First-principles data

Within harmonic transition-state theory on RPBE//rev-vdW-DF2, CH2CHCHCH(ads) → CHCHCHCH(ads) + H(ads) on the Mo(110) surface is found to have a log10(k_f/s⁻¹) at 200 °C of 10.8, a log10(k_f/s⁻¹) at 300 °C of 11.3, a log10(k_f/s⁻¹) at 400 °C of 11.6 and a log10 of the reverse reaction rate per site in s⁻¹ at unit coverages and 300 °C of 5.1. the decomposition of surface-bound Al(N(CH3)3) to an adsorbed aluminum atom and adsorbed N(CH3)3 on the rhodium (111) surface was studied in harmonic transition-state theory on r²SCAN+rVV10//rev-vdW-DF2 (remark: the same calculation in rev-vdW-DF2 missed its lab check on barriers; the slab's lower magnetic state isn't used), where its log10(k_f/s⁻¹) at 200 °C equals 0.7, its log10(k_f/s⁻¹) at 300 °C equals 2.9, its log10(k_f/s⁻¹) at 400 °C equals 4.4 and its log10 of the reverse reaction rate per site in s⁻¹ at unit coverages and 300 °C equals 5.6. CH3CH2CH3(ads) → CH3CH2CH2(ads) + H(ads) on the Ru(10-11) surface was studied in harmonic transition-state theory on optB88-vdW//rev-vdW-DF2 (remark: the same calculation in rev-vdW-DF2 missed its lab check on barriers), where its log10(k_f/s⁻¹) at 200 °C equals 6.6, its log10(k_f/s⁻¹) at 300 °C equals 7.5, its log10(k_f/s⁻¹) at 400 °C equals 8.2, its log10 of the reverse reaction rate per site in s⁻¹ at unit coverages and 300 °C equals 5.0 and its log10 of the probability of reaction per surface impingement from the gas at 300 °C equals -3.3. Within harmonic transition-state theory on r²SCAN+rVV10//rev-vdW-DF2, Ir(C2H4)* dissociation into Ir* and C2H4* on Zn-precovered Ir(111) (9.7 Zn/nm²) (surface cell area 1.03 nm²) (remark: the same calculation in rev-vdW-DF2 missed its lab check on clean surfaces' barriers; the surface itself rearranges; only an estimate, as no saddle converged) is found to have a log10(k_f/s⁻¹) at 200 °C of -6.2, a log10(k_f/s⁻¹) at 300 °C of -2.9, a log10(k_f/s⁻¹) at 400 °C of -0.6 and a log10 of the reverse reaction rate per site in s⁻¹ at unit coverages and 300 °C of 6.6.